crystal & space group & theory & remark & mixing enthalpy with respect to I4/m Li₄WO₄ and I4/m Li₄SnO₄ [meV atom⁻¹] \\
\hline
WSnLi₈O₈ & #2 & RPBE & doubtful: it includes the strain energy of another functional's geometry & -66.15 \\